Computed values

Crystal & Symmetry & Case & Theory & Magnetic moment on the Cd atom [Bohr magnetons] & Relaxation volume [Å^3] & Minimum Cd-V distance [Å] & Minimum Cd-Al distance [Å] \\
\hline
V$_2$AlC & P6$_3$/mmc, #194 & Cd incorporated on the Al sublattice (Cd$_\text{Al}$) & r²SCAN & 0 & 5.4 & 2.77 & 2.89 \\